First-principles data

Ti6Nb3Au in P21/m; DFT (r2SCAN); net spin moment 0.0 Bohr magnetons per atom
TiVCo2 in P4/mmm; DFT (r2SCAN); net spin moment 0.8 Bohr magnetons per atom
Fe5NiPt4 in Pmmm; DFT (r2SCAN); net spin moment 1.8 Bohr magnetons per atom
Na2CaLuF8 in I-4m2; DFT (r2SCAN); net spin moment 0.1 Bohr magnetons per atom
Co2Pd9Pt in P4/mmm; DFT (r2SCAN); net spin moment 0.6 Bohr magnetons per atom
Na4PuO4(OH)3·2H2O in P-1; DFT (r2SCAN); net spin moment 0.0 Bohr magnetons per atom
Li8USe6 in R-3; DFT (r2SCAN); net spin moment 0.0 Bohr magnetons per atom
K4U3Si4O17 in C2/m; r2SCAN+U; net spin moment 0.0 Bohr magnetons per atom
Na2Cu(SeO4)2 in P-1; r2SCAN+U; net spin moment 0.1 Bohr magnetons per atom
MoFe3Ir12 in P4/mmm; DFT (r2SCAN); net spin moment 0.0 Bohr magnetons per atom
Ta3MoS6 in P6322; DFT (r2SCAN); net spin moment 0.0 Bohr magnetons per atom
UBN in Cmcm; DFT (r2SCAN); net spin moment 0.0 Bohr magnetons per atom
Yb2SnNbO6 in C2/m; DFT (r2SCAN); net spin moment 0.1 Bohr magnetons per atom
Eu3OsO7 in Cmcm; DFT (r2SCAN); net spin moment 1.6 Bohr magnetons per atom
Np3PN6 in Cmc21; DFT (r2SCAN); net spin moment 0.8 Bohr magnetons per atom
Gd(SeO4)Cl in C2/m; DFT (r2SCAN); net spin moment 1.0 Bohr magnetons per atom
Ag2CuAlO4 in P2/m; r2SCAN+U; net spin moment 0.0 Bohr magnetons per atom
Hg2VF8 in C2/m; r2SCAN+U; net spin moment 0.0 Bohr magnetons per atom
GdCuO3 in Pnma; DFT (r2SCAN); net spin moment 0.0 Bohr magnetons per atom
Mg2FeSbO6 in R3; r2SCAN+U; net spin moment 0.0 Bohr magnetons per atom
YCoGe in Pnma; DFT (r2SCAN); net spin moment 0.0 Bohr magnetons per atom
Mn3Ni2RhAs3 in Amm2; DFT (r2SCAN); net spin moment 0.0 Bohr magnetons per atom
CaLa2Au in P4mm; DFT (r2SCAN); net spin moment 0.0 Bohr magnetons per atom
NiFe2Ti3(PO4)6 in P1; r2SCAN+U; net spin moment 0.2 Bohr magnetons per atom